compound & system & method & remark & area share of the (210) faces [%] \\
\hline
the Wulff shape of antipolar orthorhombic (Pbca) ZrO2 & long axis a, with water at a chemical potential of -1.0 eV from a free molecule's energy at 0 K, built from the faces (001), (010), (011), (100), (201), (210), (211) & r2SCAN+rVV10 & not checked against measurements & 0.0 \\
the Wulff shape of antipolar orthorhombic (Pbca) HfO2 & long axis a, with water at a chemical potential of -1.5 eV from a free molecule's energy at 0 K, built from the faces (001), (010), (011), (100), (201), (210), (211) & r2SCAN+rVV10 & not checked against measurements & 0.0 \\